Simulation summary

GGA-PBEsol gives Al2CuNiRu2 [P4mm] a formation energy of -0.31 eV/atom.

rVV10 gives ordered HfPtS3Te0.5Se0.5 [P1] a formation energy of -0.94 eV/atom.

PET-OMat-S (machine-learned potential) predicts that Cu3Ni2Pt [Amm2] has a formation energy of -0.04 eV/atom.

r2SCAN+SOC gives Pd5La [F-43m] a formation energy of -0.53 eV/atom.

BEEF-vdW gives PbPt6Ta [Amm2] (remark: doubtful: it includes the strain energy of another functional's geometry) a formation energy of -0.34 eV/atom.

PET-MAD-S 1.6 (machine-learned potential) gives Sn3Ge5Si6 [Cm] a formation energy of 0.09 eV/atom.

MACE-MPA-0 (machine-learned potential) gives ordered MgGe0.5Si0.5O3 [Cc] a formation energy of -2.63 eV/atom.

BLYP gives SnIrMnHf [F-43m] a formation energy of -0.25 eV/atom.

SCAN gives RbGaBr6 [P1] (remark: doubtful: it includes the strain energy of another functional's geometry) a formation energy of -1.15 eV/atom.

HSE gives Ca2LaPt2PdCd3 [Amm2] a formation energy of -0.82 eV/atom.

HSE predicts that anatase-type tin dioxide (remark: doubtful: it includes the strain energy of another functional's geometry) has a formation energy of -1.66 eV/atom. Experiment gives SnO2 (tetragonal, P42/mnm) a formation enthalpy of -2.006 eV/atom (298 K).

GGA-PBEsol predicts that AlAg2Ni3 [C2/m] has a formation energy of -0.05 eV/atom.

OFR2 gives Mo2Nb3HfGe4 [Amm2] (remark: doubtful: it includes the strain energy of another functional's geometry) a formation energy of -0.38 eV/atom.

GGA-PBEsol predicts that Cu6Si2O7 [P2/c] has a formation energy of -1.21 eV/atom.

rSCAN predicts that YTiTaO6 (yttrium titanium tantalate) [P-31c] has a formation energy of -3.50 eV/atom.

rMS-RPBEl gives Ti2Si3C5 [I-4m2] (remark: doubtful: it includes the strain energy of another functional's geometry) a formation energy of -0.16 eV/atom.

SG4 predicts that InGaSTe [P3m1] (remark: doubtful: it includes the strain energy of another functional's geometry) has a formation energy of -0.32 eV/atom.

SevenNet-l3i5 (machine-learned potential) gives PbNi5Si [P4/mmm] a formation energy of -0.12 eV/atom.

r2SCAN+D3(BJ) predicts that Ta2WNbSe8 [P-6m2] has a formation energy of -0.85 eV/atom.

r²SCAN predicts that FeMnNi3 [Imm2] (remark: doubtful: it relaxed to a cell whose proportions differ from the given one's by over 8%) has a formation energy of -0.13 eV/atom.

PET-OMat-S (machine-learned potential) gives Hf2MgSi2 [Immm] a formation energy of -0.54 eV/atom.

GAM predicts that Pd5Ru4 [I4/mmm] has a formation energy of 0.19 eV/atom.

r²SCAN gives Ba3SiBr2 [Immm] a formation energy of -1.58 eV/atom.

PET-OMat-S (machine-learned potential) gives SnIn2Ni4Ca [R-3m] a formation energy of -0.13 eV/atom.

r2SCAN+rVV10 gives InCuSc2O5 [P3m1] a formation energy of -2.52 eV/atom.

HSE gives GaIn8Si [P1] a formation energy of 0.12 eV/atom.

MACE-MPA-0 (machine-learned potential) predicts that Fe3Cr [R-3m] has a formation energy of 0.07 eV/atom.

r2SCAN+rVV10+SOC gives Al5Cu6Ta [Cmmm] a formation energy of -0.14 eV/atom.

MS-PBEl predicts that VSnTiS6 [P-31c] (remark: doubtful: it includes the strain energy of another functional's geometry) has a formation energy of -0.73 eV/atom.

r²SCAN predicts that Sn2Co2Cu [Pmma] (remark: doubtful: it includes the strain energy of another functional's geometry) has a formation energy of 0.03 eV/atom.

r2SCAN+SOC predicts that Ti2V2C3N [R-3m] has a formation energy of -1.06 eV/atom.

HSE predicts that TaTl2NaSe4 [I-42m] (remark: doubtful: it includes the strain energy of another functional's geometry) has a formation energy of -0.81 eV/atom.